According to HSE06 ΔSCF on r²SCAN geometries, a Ga atom (with a share of the trapped electrons; neighbours O at 1.89, 1.90 and 1.95 Å; nearest metal Zn at 2.42 Å; 1.75 Å from the defect) at an O vacancy (charge 0; the missing O was bonded to 1 In, 1 Ga and 1 Zn; nearest metals Zn at 1.7 Å, Ga at 1.7 Å, In at 2.5 Å, Ga at 2.6 Å and In at 2.9 Å) in InGaZnO4 in the amorphous state (remark: not checked against measurements; a learned potential made the glass; includes a lasting rearrangement of the glass) has a Ga 2p core-level binding energy shift relative to the Ga average in the defect-free film of -1.00 eV.